Computed values

1. rocksalt MgO, Na–H complex ($\mathrm{Na_{Mg}}$–$\mathrm{H_{i}}$), charge 0, Cs symmetry, atom: the defect's H, with 1 O, 1 Na and 2 Mg as neighbours: r²SCAN highest local vibrational mode (LVM) frequency with only this atom allowed to move 3505 cm-1, Einstein wavenumber along the intermediate principal axis (all other atoms fixed) 1142 cm-1, lowest principal Einstein frequency of the atom with the rest of the lattice held fixed 842 cm-1